DFT results

RPBE ΔSCF on r2SCAN+rVV10 geometries predicts that a C atom (in CF2; bonded to 2 F, and to Si and Co of the surface) of reacted CF3 (split into CF2 (on Co and Si) and F (on Si)) on uncovered (111) face of CoSi2 with a terminal silicon–cobalt–silicon trilayer (adsorbed at an areal density of 0.91/nm²) (remark: its lab check passed, but had no case like this; other products may be lower) has a C 1s core-electron binding energy (CEBE) from EF on a scale anchored to one measured line of 286.54 eV. DD-r2SCAN predicts that the vacancy–Cl complex (VO–ClO) in m-ZrO2 (lowest formation energy configuration for each q) (remark: the supercell may bias an open shell's anisotropy; not checked against measurements) has a rate of change of the formation energy with equibiaxial tensile strain in (001), charge +2, Fermi level at the top of the valence band of -153 meV/% and a formation energy change per unit tensile strain under [100] uniaxial stress, q = +2, EF at the valence band maximum of 46 meV/%. rev-vdW-DF2 gives a 5-atom Mn cluster on monolayer WSe2 (unreacted with the surface) (remark: the same calculation in r2SCAN+rVV10 missed its lab check; the program warned about an electronic state; its magnetic state differs between methods) an energy of the heaped or upright form less the flat-lying form of -1.08 eV. RPBE ΔSCF on r2SCAN+rVV10 geometries gives a C atom (bonded to 2 H, N and C) of intact adsorbed BuNH2 on adsorbate-free Ru(0001) (adsorbed at an areal density of 0.99/nm²) (remark: its lab check passed, but had no case like this) a C 1s core-electron binding energy (CEBE) from EF on a scale anchored to one measured line of 285.88 eV. ωB97M-V/SMD//B3LYP-D4 gives the aqueous cleavage of the Si-N bond of Si(OH)3-NHSiH3 (a cluster model of silicon nitride) by acetic acid (plus 3 explicit H2O, etchant conc. 1 M, proceeding associatively) (remark: this method missed its lab check) an Eel(reactant complex) − Eel(separated reactants) of -44.1 kJ/mol, an electronic energy of TS1 (Si–O bond formation) relative to the isolated reactants of -9.2 kJ/mol, an electronic energy change on forming the intermediate adduct from the isolated reactants of -58.5 kJ/mol, a relative electronic energy of TS2 (Si-N scission, separated reactants as zero) of -32.5 kJ/mol and a product complex (PC) electronic energy relative to infinitely separated reactants of -54.4 kJ/mol. r2SCAN molecular dynamics gives one impact of a neutral 5 eV Cl atom on pristine monoclinic HfO2(-111) (incident along the normal, aimed at a point 0.1 Å from the highest Hf atom, on a line that passes 1.69 Å from O at the top and 0.10 Å from Hf 0.9 Å below the top, slab at 0 K, depths below the host's highest atom, negative above it) (remark: one trajectory, not a mean) a potential energy change ΔV at 72.9 fs along the trajectory of 0.07 eV, a potential energy change ΔV at 90.2 fs along the trajectory of 1.52 eV, a potential energy change ΔV at 109.6 fs along the trajectory of 2.03 eV and a potential energy change ΔV at 151.4 fs along the trajectory of 2.25 eV. r2SCAN+rVV10 gives one Ar atom in glassy Al3O3N (passing through one cell's bottleneck, a ring of 5 Al, 1 N and 4 O, centre 0.71 Å from the closest atom of the undisturbed matrix, closest approach of Ar to Al 2.36 Å) (remark: not checked against measurements; a learned potential made the glass; bonds of the glass change; one of the path's saddles is unconfirmed, so the barrier may be too low) an ETS − E_gas for permeation (TS: highest point of the easiest path through the glass, gas: free-gas reference state) of 5.37 eV, a diffusion barrier (highest point on the lowest-barrier path through the glass, relative to the lowest-energy site) of 3.43 eV and a zero-point contribution to the permeation barrier of 0.04 eV. optB88-vdW//rev-vdW-DF2 predicts that CHCHCCHCHC adsorbed on Si-terminated C49-TiSi2(021) (axes a < c < b) (remark: the same calculation in rev-vdW-DF2 missed its lab check; the surface itself rearranges) has a formation energy ΔEf with respect to gaseous CH4 and H2 of 6.07 eV. PBEsol gives randomly placed Si atoms on W sites in WC (P-6m2, No. 187) (W-site fraction 12%, overall site fraction 5.9/100) (remark: some light atoms bonded to each other) a typical Si–Si nearest-neighbor distance of 3.27 Å, a typical nearest-neighbor distance from Si to W of 2.67 Å, a typical nearest-neighbor distance from Si to C of 2.04 Å, a typical W–W nearest-neighbor distance of 2.81 Å, a typical nearest-neighbor distance from W to C of 2.16 Å and a typical C–C nearest-neighbor distance of 2.79 Å. DD-RSH-CAM predicts that a Ti substitutional on Sn (TiSn) in alpha-SnO (P4/nmm, No. 129) (remark: this charge state isn't settled) has a shortest Ti–O separation, defect charge +1 of 1.94 Å and a Δr(Ti) from the lattice site, q = +1 of 0.52 Å. ωB97M-V/SMD//B3LYP-D4 predicts that the aqueous reaction of OH⁻ and N(CH3)4⁺ with Si(NHSiH3)2F-NHSiH3 (a model cluster for Si3N4) that breaks the Si–N bond (associative route in 1 M pre-associated etchant with 3 extra explicit solvent waters) (remark: this method missed its lab check; in ωB97M-V/SMD it lies below a neighboring minimum, so is no barrier from that side) has a G(TS2) − G(separated reactants) for H transfer at 25 °C of 9.2 kJ/mol. r2SCAN+rVV10 predicts that monoclinic (P21/c) Hf0.5Zr0.5O2 with Ba on 6.25% of the cation sites and compensating vacancies on 3.12% of the O sites (clamped to the polar phase's (111) plane at +2% biaxial strain, in its own lowest orientation, one quasi-random Hf15Zr15Ba2O62 cell) has an effective number of nearest neighbors of Ba of 6.3, a mean Ba bond length of 2.601 Å, an effective number of nearest neighbors of Hf of 6.5, a mean Hf bond length of 2.121 Å, an effective number of nearest neighbors of Zr of 6.4 and a mean Zr bond length of 2.135 Å. transition-state theory on ωB97M-V//r2SCAN+rVV10 gives the reaction WCl5 → WCl4* + Cl* on amorphous Al2O3 with 7.2×10¹⁴ OH/cm² (10 Pa gas pressure, 1.11 nm² cell) (remark: r2SCAN+rVV10 missed its lab check on sticking probabilities; a higher saddle may lie on the way; an unconfirmed saddle; includes a surface proton's move; one patch of a glass that a learned potential made; other bonds change too; the adsorbed molecule has a nearly broken bond; the slab has a lower form; with estimated vibrations) a log10 of the surface reaction rate constant relative to the adsorbed state, k in s⁻¹, T = 250 °C of 9.0. PBE0-D3(BJ) gives gaseous PbCl4 a R(Pb-Cl), central atom-ligand of 2.374 Å, an intrinsic atomic orbital partial charge on the central lead of 1.20 e and a Bader charge of the central Pb atom of 1.72 e. HSE06 predicts that an O vacancy in amorphous In-Zn oxide (In:Zn = 1:1) (mean over 3 sites with 4 In around the O site, Fermi level at the conduction band minimum, against ½O2) (remark: a learned potential made the glass; not checked against measurements; some of its traps are shallow in r2SCAN, and may ionise in a larger cell) has a defect formation energy E^f[X^q] for q = 0 of 3.20 eV. ωB97M-V//r2SCAN+rVV10 predicts that the etch step (*O)Si(CH3)3 + COF2(g) → (*O)SiF(CH3)2 + CH3(COF)(g) (COF2 replacing CH3) on tetragonal α-cristobalite SiO2(101) slab covered by 2.4 OSi(CH3)3 and 2.4 OH per nm² (1.63 nm² slab cell) (remark: not checked against measurements; a better way to the gas may need less) has a reaction energy of the product desorption step of 0.63 eV. PBE0-D3(BJ)//ωB97X-D3(BJ) predicts that the reactant complex (RC) for the addition reaction MoO2I2 + CH3OH → Mo(OHCH2O)(OH)I2 in the gas phase (multiplicity: singlet) (remark: not checked against measurements) has a H_rel (298 K, separated reactants as zero) of -29.8 kJ/mol. binary-encounter-Bethe (BEB) theory on Hartree-Fock orbitals with an ωB97M-V threshold gives gaseous Sc(SiMe3)Cl2 (name: dichloro(trimethylsilyl)scandium) (remark: not checked against measurements; Hartree-Fock's electronic state may differ from DFT's) a maximum total electron-impact ionization cross section of 21.8 Å² and an electron energy at the peak of the ionisation cross section of 69 eV. a collision-limit estimate on r2SCAN-D4//PBE0-D3(BJ) gives the gas-phase reaction Te(vinyl)Cl → TeCl + vinyl (remark: not checked against measurements; spin-orbit coupling is treated only roughly) a log₁₀ of the upper-bound high-pressure-limit rate coefficient in s⁻¹ at 200 °C of -8.3, a log₁₀ of the upper-bound high-pressure-limit rate coefficient in s⁻¹ at 300 °C of -3.7 and a log₁₀ of the upper-bound high-pressure-limit rate coefficient in s⁻¹ at 400 °C of -0.5. r2SCAN on r2SCAN+rVV10 geometries predicts that a surface O atom (bonded to 3 Ti; 1.4 Å below the surface's top heavy atom; one of 6 alike) of clean anatase TiO2(101) surface has a Q_Bader of O (ground state) of -1.19 e and a Q_Bader of O (final state, incl. core-hole charge) of -0.77 e. B3LYP-D4/C-PCM gives transition state 2 for aqueous-phase rupture of the Si–Ge bond by H₂O in a Si(GeH3)2(OH)-GeH3 cluster representing SiGe (3 further explicit waters, in pure water, associative path; at this point: H transfer) a Si–Ge_LG distance (LG: leaving group) of 2.639 Å and a magnitude of the imaginary wavenumber of 367 cm⁻¹. scalar-relativistic r2SCAN gives a two-atom system of uncharged Lu and Pt in free space (lowest-lying state found, classical elastic scattering, repulsive part of the interaction, Pt initially at rest, vs. Lu lab kinetic energy) (remark: not checked against measurements) a stopping cross section due to elastic nuclear collisions at 190 eV of 484 eV Å², a stopping cross section due to elastic nuclear collisions at 569 eV of 992 eV Å², a stopping cross section due to elastic nuclear collisions at 1897 eV of 2020 eV Å² and a stopping cross section due to elastic nuclear collisions at 5691 eV of 3610 eV Å². optB88-vdW//rev-vdW-DF2 predicts that the BN(C(CH3)(NCH3))(CH3) surface species on iridium (111) (remark: the same calculation in rev-vdW-DF2 missed its lab check) has a formation energy referenced to gas-phase BH3, NH3, CH4 and H2 of 0.39 eV. PBE0-D3(BJ)//ωB97X-D3(BJ) gives the gas-phase protolysis TaF5 + H2O2 → Ta(OOH)F4 + HF (remark: the same calculation in ωB97M-V missed its lab check on transition metals' reaction enthalpies) a 298 K reaction enthalpy of 17.0 kJ/mol.